DFT results

According to BEEF-vdW, a TiNb5C6(010) slab (C2/m) (slab thickness = 9.4 Å) has a workfunction of 4.0 eV.
According to LDA, an In2Mg4N(110) slab (I4_1/amd) (slab thickness = 4.6 Å) has a workfunction of 3.9 eV.